{"compound": "CdZnSe2", "space_group": "P3m1", "system": "(11-20) face, film 6.3 angstroms in thickness", "method": "PET-OMAD-S (machine-learned potential)", "surface energy σ [J/m2]": 0.31}
{"compound": "pyrite-type palladium diarsenide", "system": "S atom occupying an As lattice site, x_S = 6.25%", "method": "r2SCAN meta-GGA", "density of states within about 0.4 eV of the Fermi energy [states/eV per atom]": 0.251}
{"compound": "Fe2O3", "space_group": "R-3c", "system": "(0001) surface, 6.6 Å film", "method": "DFT (PBEsol)", "remark": "doubtful", "surface energy σ [J/m2]": 1.34, "lab value": "Fe2O3 (haematite, R-3c): mean surface energy 1.357 J/m² (surface free energy in vacuo)"}
{"compound": "Ga3AlAs2P2", "space_group": "P1", "system": "Cd atom occupying a Ga lattice site (site 3 of 3), substituted fraction x = 1/12", "method": "DFT (PBE)", "remark": "doubtful: it includes the strain energy of another functional's geometry", "substitution energy [eV]": 1.35}
{"compound": "orthorhombic zinc silicon nitride", "system": "(100) face, film 5.2 angstroms in thickness", "method": "DFT (PBE)", "computed band-gap energy [eV]": 2.43}
{"compound": "Sb2Se2Te", "space_group": "R3m", "system": "two-dimensional crystal, N = 3 layers", "method": "PBE+D3(BJ)", "cleaving energy [J/m2]": 0.49}
{"compound": "half-Heusler ScPdSb", "method": "PW91", "remark": "doubtful: the gap is so narrow that the bands may be inverted", "effective mass of electrons [m0]": 0.84}
{"compound": "IrCu2Al3", "space_group": "C2/m", "system": "Cd atom occupying an Al lattice site (14-fold site), substituted fraction x = 1/12", "method": "r2SCAN meta-GGA", "remark": "doubtful: it includes the strain energy of another functional's geometry", "substitution energy [eV]": 1.03}